- diamond-cubic Ge, interstitial Ti atom (Ti_i), at the measured lattice, charge +2, spin 1, about C3v symmetry, nucleus: Ge with 4 Ge at 2.44 to 2.45 Å, 5.02 Å from the atom with the most spin, mean of 3 alike: r2SCAN on HSE06 geometries (remark: a mean over unlike nuclei or directions; the isotropic part lacks core polarization) isotropic ⁷³Ge hyperfine coupling a -8.15 MHz, axial ⁷³Ge hyperfine coupling b (A∥ = a + 2b) -0.10 MHz